When Ge on Si's site next to a vacancy of Si in diamond cubic Si (Fd-3m) (net spin 1 μB at charge +1 and 0 μB at charge 0) is calculated with HISS (remark: the spin is unsure; a lower electronic state was found; such values missed their lab check), the vertical emission energy for radiative electron capture at charge state +1 is 0.26 eV and the vertical photoionization energy for hole emission from charge state +1 is 1.15 eV. When the zirconium–vacancy complex (Zr_Hf–V_O) in monoclinic hafnium oxide (O site, CN = 3 (Hf), d_avg = 2.08 Å, M = 1 μB (q = +1), 0 μB (q = 0), metastable at q = 0) is calculated with r2SCAN (remark: such energies were too low in their lab check), the vertical emission energy for radiative electron capture at charge state +1 is 0.33 eV and the vertical defect-to-conduction-band transition energy, initial charge 0 is 2.19 eV. When Pb on Si's site in β-Si3N4 (P63/m) (net spin 0 μB at charge 0 and 1 μB at charge -1) is calculated with HISS (remark: one charge is never the lowest (negative U); such values missed their lab check), the vertical emission energy for radiative electron capture at charge state 0 is 0.92 eV, the vertical defect-to-conduction-band transition energy, initial charge -1 is 3.06 eV, the photon energy of vertical emission on hole capture at charge -1, if radiative is 3.56 eV and the vertical photoionization energy for hole emission from charge state 0 is 5.71 eV. When the gallium–vacancy complex (Ga_Si–V_C) in 4H-silicon carbide (on a hexagonal Si lattice site and a quasi-cubic C lattice site, total spin moment 0 μB in the +1 charge state and 1 μB in the 0 charge state) is calculated with HISS (remark: such values missed their lab check), the vertical emission energy for radiative electron capture at charge state +1 is 0.74 eV, the vertical defect-to-conduction-band transition energy, initial charge 0 is 1.80 eV, the photon energy of vertical emission on hole capture at charge 0, if radiative is 1.88 eV and the vertical photoionization energy for hole emission from charge state +1 is 2.94 eV.